Within ωB97M-V//ωB97X-D3(BJ), the gas-phase dissociation GaMe(hfac) → GaMe + hfac (hfac: hexafluoroacetylacetonato) (remark: not checked against measurements) is found to have a bond dissociation energy D_0 of 3.24 eV. Within B2GP-PLYP-D3(BJ)//ωB97X-D3(BJ), the reaction PdBr(g) → Pd(g) + Br(g) (remark: not checked against measurements; includes a large, rough spin-orbit shift) is found to have a bond dissociation energy D_0 of 2.33 eV.